Crystal; Symmetry; Functional; Remark; Result
monoclinic Cu1 Ga1 Ni4; #12; r2SCAN; -; formation energy -0.09 eV per atom
cubic Ga1 Hf1 Ni4; #216; r2SCAN; metallic, and in good metals electrons carry most of the heat; "bulk over shear modulus 2.71; longitudinal sound speed 5.24 km/s; transverse sound speed 2.61 km/s; mean sound speed 2.92 km/s; Debye temperature 374 K; minimum lattice thermal conductivity 1.1 W/(m K)"
tetragonal Ag3 Se2; #113; r2SCAN; -; formation energy -0.07 eV per atom
monoclinic Cr2 Na3 Te6 Zr1; #12; r²SCAN+rVV10; -; "quadrupole coupling size (Zr) 1.91 MHz; highest NQR line (Zr) 0.569 MHz"